{"formula": "ScZn2Mg6LiO10", "sg": "C2/m, no. 12", "xc": "DFT-HSE06", "theoretical direct band gap [eV]": 5.45}
{"formula": "SiBO3Cl", "sg": "Cc, no. 9", "case": "(010)-oriented surface", "xc": "band alignment in G0W0 (on r2SCAN's bands)", "ionization energy (G0W0) [eV]": 10.78, "depth of the G0W0 conduction band minimum below the vacuum level at the most stable surface [eV]": 0.91}
{"formula": "CsRh3Pb5", "sg": "P6/mmm", "case": "(0001) surface", "xc": "DFT-PBE", "E_surf [J/m²]": 0.15}
{"formula": "ordered Cd0.25Zn0.75Se", "sg": "P-43m, no. 215", "xc": "DFT-r2SCAN", "magnetic moment [μ_B/atom]": 0.00}
{"formula": "Al15Ga18In3N36:Mg", "xc": "VASP (PBE+U)", "defect level position above E_v [eV]": 0.3726, "log₁₀ C_p [cm³/s]": -4.90, "luminescence photon energy [eV]": 2.86, "radiative capture coefficient C_n [10⁻¹³ cm³/s]": 0.445}
{"formula": "scheelite-type CsTcO4", "sg": "I41/a", "xc": "DFT-r2SCAN", "electronic dielectric permittivity ε_el (r2SCAN meta-GGA)": 2.61}
{"formula": "Os4CsP3", "sg": "P4/mmm, no. 123", "case": "(001)-oriented surface", "xc": "DFT-PBE", "E_surf [J/m²]": 0.27}
{"formula": "LiPt2Al", "sg": "Fm-3m", "xc": "DFT-r2SCAN", "theoretical VBM–CBM gap [eV]": 0.00}
{"formula": "YOAt", "sg": "C2/m", "xc": "HSE06+D3", "average volume per atom [Å3/atom]": 25.6}
{"formula": "LiBiF6", "sg": "R-3", "xc": "r2SCAN+rVV10, averaged at 300 K", "⟨m_h*⟩ [m_0]": 8.89}
{"formula": "PtCa", "sg": "Pm-3m, no. 221", "xc": "DFT-r2SCAN", "average volume per atom [Å3/atom]": 20.8}
{"formula": "brannerite-type CdV2O6", "sg": "C2/m", "xc": "r2SCAN+rVV10", "mass density [g/cm^3]": 4.89, "formation energy with respect to competing phases [meV atom⁻¹]": -25, "cohesive energy of the solid [eV atom⁻¹]": 5.49, "measured": "density = 4280 kg/m³"}
{"formula": "BiPt2Ca5", "sg": "I4/mcm, no. 140", "xc": "DFT-PBE", "magnetic moment [μ_B/atom]": 0.00}
{"formula": "Ti2Co2Ga10H", "sg": "I4mm", "case": "no spin", "xc": "DFT-r2SCAN", "ΔH_f [eV atom⁻¹]": -0.23}
{"formula": "PICl4", "sg": "Pbcm", "xc": "HSE06+D3", "magnetic moment [μ_B/atom]": 0.00}
{"formula": "AlCaSiH", "sg": "P3m1, no. 156", "case": "(01-12)-oriented surface", "xc": "r2SCAN+rVV10", "remark": "may be polar", "E_surf [J/m²]": 1.07}